Computed values

At the r2SCAN level, Cu3As (space group Cmcm) shows a compression modulus of 110 GPa.

According to r2SCAN, YScC (space group R3) has a compression modulus of 74 GPa.

At the r2SCAN level, double perovskite Sr2InTaO6 shows a compression modulus of 161 GPa.

At the r2SCAN level, LaAl2As3 (space group Cmc21) shows a compression modulus of 62 GPa.

At the r2SCAN level, Dy(CN2)F (space group Cmcm) shows a compression modulus of 94 GPa.

At the r2SCAN level, K2NiF4-type Ba2RuO4 (space group I4/mmm) shows a compression modulus of 121 GPa.

At the r2SCAN+D4 level, H2TeO4 (space group P21/c) shows a compression modulus of 51 GPa.

At the r2SCAN level, TaNbC (space group P21/m) shows a compression modulus of 253 GPa.

According to r2SCAN, Ag3Sc2V3O12 (space group Ia-3d) has a compression modulus of 94 GPa.

At the r2SCAN level, Be2SiC2 (space group P63cm) shows a compression modulus of 207 GPa.

At the LDA level, Ba5Hf12N18 (space group P-31m) shows a compression modulus of 178 GPa.

At the r2SCAN+rVV10 level, ordered In0.5Ga0.5S (space group Cmc21) shows a compression modulus of 33 GPa.

According to r2SCAN, Sr3CaCu9Zn12N3 (space group P4mm) has a compression modulus of 89 GPa.

At the r2SCAN+rVV10 level, Ba2O (space group P4/nmm) shows a compression modulus of 19 GPa.

According to r2SCAN, Sm2Ge2O7 (space group Pnma) has a compression modulus of 99 GPa.

At the r2SCAN level, MgHfN2 (space group I41/amd) shows a compression modulus of 206 GPa.